[RPBE on rescaled r²SCAN geometries] CoSi2 (space group Fm-3m), free-standing 1.24 nm thick (100) film, 9 atomic layers, both faces Si-terminated, with 7.1 H atoms/nm² adsorbed in an ordered layer on the top face, 300 K, current along [001] (remark: not checked against measurements): ballistic conductance per width = 12.1 G₀/nm, ballistic conductance per cross-sectional area = 0.748 ×10¹⁵ S/m², ratio to the bulk's ballistic conductance per area = 0.950, ratio to the bulk's conductivity (at the same constant relaxation time) = 0.733, ratio to the clean film's ballistic conductance (along the same crystal direction) = 0.817
[LC-ωPBE + transition-state theory with a kT/h prefactor] near-interface Si dangling bond with three O back-bonds at SiO2/Si-strained Si0.75Ge0.25(001), 3.6 Å into the amorphous SiO2 from interface 2, total charge 0, reaction: Si• + H2 → Si-H + H (remark: one path at one site in one model; the products have a lower arrangement; the same calculation in HSE06 missed its lab check): log10 of the zero-point-corrected reverse rate per second (at 125 °C) = 10.3, log10 of the zero-point-corrected reverse rate per second (at 400 °C) = 11.6
[DFT-r2SCAN] alpha-Al2O3 (space group R-3c), interstitial Ru, net spin 1 μB at charge +3 and 0 μB at charge +2, in a metastable form at charge +2 (remark: such barriers missed their lab check, and real ones can be far lower): classical capture barrier from the configuration-coordinate curves (hole capture at charge +2) = 0.11 eV, Marcus capture barrier (hole capture at charge +2) = 0.10 eV
[ωB97X-D3(BJ)] transition state of the gas-phase ligand exchange Cu(iPr-amd) + Al(CH3)2Cl → CuCl + Al(iPr-amd)(CH3)2, singlet path, step 2 of 2; iPr-amd: N,N'-diisopropylacetamidinate: Al-N distance (bond that the reaction forms) = 1.91 Å, Al-N Mayer bond order (bond that the reaction forms) = 0.88
[DD-PBE0 + transition-state theory with r²SCAN prefactors] hydrogen interstitial defect in amorphous In-Ga-Zn oxide of metal composition In:Ga:Zn = 10:1:1, mean over samples (remark: a learned potential made the glass; the activation energy is too high, to judge by measurements): log10 of the defect's diffusivity in cm²/s (at 100 °C, Fermi level at the conduction band minimum, with trapping at charge -1) = -20.3, log10 of the defect's diffusivity in cm²/s (at 200 °C, Fermi level at the conduction band minimum, with trapping at charge -1) = -16.2, log10 of the defect's diffusivity in cm²/s (at 300 °C, Fermi level at the conduction band minimum, with trapping at charge -1) = -13.6, log10 of the defect's diffusivity in cm²/s (at 400 °C, Fermi level at the conduction band minimum, with trapping at charge -1) = -11.7
[PBE0-D3(BJ)] gas-phase reaction V(NEtMe)4 + HF → VF(NEtMe)3 + HNEtMe (remark: not checked against measurements; the reactants first form a complex; the barrier from the reactants' complex may be much higher): activation enthalpy at 298 K (one step, from separated reactants) = -37.2 kJ/mol, activation entropy at 298 K and 1 bar (one step, from separated reactants) = -169 J/(mol K)
[r²SCAN+rVV10//rev-vdW-DF2] NO* → N* + O* on Ir(211) (remark: not checked against measurements): reaction energy (each species adsorbed separately) = -1.44 eV
[transition-state theory on rev-vdW-DF2//r²SCAN+rVV10] amorphous HfO2 with 6.7 OH/nm², reaction O-H* + HfCp2Me2 → O-Hf(C5H5)2Me* + CH4 (HfCp2Me2 = bis(cyclopentadienyl)dimethylhafnium) at a full inhibitor layer of (dimethylamino)trimethylsilane (bound by SiMe3(NMe2) + H* → SiC3H9* + C2H7N; 2.5 per nm²), supercell area 1.19 nm², p_gas = 10 Pa (remark: not checked against measurements; one patch of a glass that a learned potential made; with estimated vibrations): Arrhenius activation energy of the reaction from the adsorbed state (250 °C) = 2.13 eV, log10 of the rate constant of the reaction from the adsorbed state in s⁻¹ (250 °C) = -9.3, log10 of the reverse rate constant in s⁻¹ (250 °C) = -11.0, Arrhenius activation energy of desorption of the gaseous product (250 °C) = 0.03 eV, log10 of the rate constant of desorption of the gaseous product in s⁻¹ (250 °C) = 12.7, log10 of the reaction probability per collision (250 °C) = -21.9
[PBEsol on r²SCAN+rVV10 geometries] Te-substituted anatase TiO2 (1 Te on Ti sites per 8 formula units), stress-free, space group Cm, the ideal anatase cell's axes a ≤ b (remark: this method missed its lab check): optical permittivity along a = 7.22, optical permittivity along b = 7.03, optical permittivity along c = 6.47
[ωB97X-D3(BJ)] gaseous Mo(O)H, name: hydridooxomolybdenum: harmonic wavenumber (mode 1 of 3 in ascending order) = 570 cm-1, harmonic wavenumber (mode 2 of 3 in ascending order) = 1052 cm-1, harmonic wavenumber (mode 3 of 3 in ascending order) = 1822 cm-1
[rev-vdW-DF2] reaction Ti(cyclo[CCHCHCHCHCH])(C6H6)* → Ti(C6H6)* + cyclo[CCHCHCHCHCH]* on Si-terminated C54-TiSi2(111) (remark: this method puts whole depositions too far uphill): reaction energy (each species adsorbed separately) = -0.99 eV
[DFT-r2SCAN] InGaZnO4 in a low-density amorphous state at 5.53 g/cm³, O atom (bonded to 3 In and 1 Ga; 3.03 Å from the defect) at an O vacancy (charge 0; the missing O was bonded to 4 In; nearest metals In at 2.0 Å, In at 2.1 Å, In at 2.5 Å, In at 2.5 Å and Ga at 3.5 Å) (remark: not checked against measurements; a learned potential made the glass; with the core hole its sign may differ): initial-state O 1s binding-energy shift (relative to its element's mean in the defect-free film) = -0.12 eV, initial-state O 1s binding-energy shift (relative to the same atom without the defect) = 0.04 eV
[DFT-r2SCAN] beryllium monoxide (BeO) (space group P63mc), γ-line for a rigid shift of 1/3[2-1-10] on the (0001) plane, shuffle set (remark: not checked against measurements): unstable stacking fault energy (relaxed only along the normal) = 2924 mJ/m², fraction of the slip at the energy's maximum (relaxed only along the normal) = 0.5, greatest restoring stress (relaxed only along the normal) = 35.42 GPa
[rev-vdW-DF2] scission of surface-bound Al(C2H5)2Cl into surface-bound Al(C2H5)Cl and C2H5 on the Al termination of θ-CuAl2(001) (remark: this method missed its lab check): activation barrier from the adsorbed reactant = 0.33 eV, energy of the transition state relative to the gas-phase reactant = -1.17 eV
[rev-vdW-DF2] chlorine abstraction from CpTiCl3* by AlH2* yielding CpTiCl2* and AlH2Cl* on the Al-terminated (110) surface of Al3Ti (remark: this method missed its lab check; only an estimate, as no saddle converged): activation barrier from the separately adsorbed reactants = 0.40 eV
[r²SCAN+rVV10] an adatom of Se on the Se face on free-standing monolayer WSSe (Janus 2H) (remark: not checked against measurements): binding energy of the free neutral atom to the sheet (positive if bound) = 1.24 eV
[r²SCAN-D4//PBE0-D3(BJ)] gas-phase reaction AsH2Et → AsH + C2H6 (remark: not checked against measurements; the products need a change of spin): activation enthalpy at 298 K (one step) = 198.8 kJ/mol
[RPBE//rev-vdW-DF2] adsorbed SiH3SiH2 on tetragonal MoSi2(112) (Si termination, 19.4 Mo/nm² preadsorbed), surface cell area 1.24 nm² (remark: the same calculation in rev-vdW-DF2 missed its lab check on clean surfaces; a pose with a barely broken bond is lower; an adsorbed state may be short-lived): formation energy (against SiH4(g) and H2(g)) = -2.50 eV, change in adsorption energy from the clean surface (positive if weaker) = -2.13 eV
[rev-vdW-DF2//PBE0-D3(BJ)] gas-phase reaction Rh(MeCp)(chd) → Rh(cyclo[CH2CHCHCHCHCH]) + cyclo[C(CH3)CHCH2CHCH], chd: 1,3-cyclohexadiene (remark: not checked against measurements; a ground state's spin is unsure): reaction enthalpy at 298 K = 338.9 kJ/mol
[transition-state theory on rev-vdW-DF2//r²SCAN+rVV10] Si(001)-(2×1) with all other surface sites capped by H, reaction SiH3CH3(g) → SiH3* + CH3* (dissociative adsorption) at neighbouring atoms of two dimers in one row (bare Si and bare Si), 2.36 nm² surface cell (remark: r2SCAN+rVV10 missed its lab check on barriers): log10 of the rate constant of crossing the barrier in s⁻¹ (from the adsorbed state, 800 °C) = 6.9, log10 of the rate constant of crossing the barrier in s⁻¹ (from the adsorbed state, 1000 °C) = 7.7
[r²SCAN+rVV10//rev-vdW-DF2] AlBrI2 adsorbed on the Al-terminated (110) surface of γ-TiAl (remark: the same calculation in rev-vdW-DF2 missed its lab check on binding energies; some starts fell apart, so it may be short-lived; the slab's lower magnetic state isn't used): harmonic free energy of adsorption at 10 Pa (200 °C) = -0.99 eV, harmonic free energy of adsorption at 10 Pa (300 °C) = -0.72 eV, harmonic free energy of adsorption at 10 Pa (400 °C) = -0.45 eV
[rev-vdW-DF2 on r²SCAN+rVV10 geometries] hydrogenated amorphous silicon nitride (a-SiN:H, 20 at.% H, Si44N62H26 supercell), reaction Si-N + H2S → Si-SH + H-N of one molecule with one Si-N bond, bond selected as typical, Si–N distance 1.75 Å, first shell of 4 N for the attacked Si and 3 Si for the leaving N, Si–N–Si angles involving the bond 112°, 124° (remark: not checked against measurements; the glass is a bond-switching model): energy of the molecule beside the bond before it reacts (relative to the free gas and the empty glass) = 0.91 eV
[optB88-vdW//r²SCAN+rVV10] amorphous TiO2 with 4.1 OH/nm², reaction Ru(chd)(CO)3 → Ru(chd)(CO)2* + CO (Ru(chd)(CO)3 = tricarbonyl(1,3-cyclohexadiene)ruthenium), 1.46 nm² supercell (remark: not checked against measurements; one patch of a glass that a learned potential made): reaction energy (from the separated reactants to the adsorbed products) = 0.23 eV, reaction energy (from the separated reactants to the separated products) = 0.49 eV, desorption energy of the gaseous product = 0.26 eV
[RPBE on r²SCAN+rVV10 geometries] Nb (single atom) / free-standing 1L h-BN with one V_B (remark: not checked against measurements; assumes that the spin changes freely; leaving the opening costs more): barrier to pass through the sheet from where it lands = 1.59 eV